DFT results

Within r2SCAN+rVV10 shifted to the HSE06 gap, C8H10FNO4 (C2) is found to have a refractive index in the long-wavelength limit of 1.61, a high-frequency dielectric constant ε∞ of 2.59, a n at 589 nm of 1.62, a Δn (long-wavelength limit) of 0.066, a birefringence at 589 nm of 0.068 and an Abbe coefficient of 60.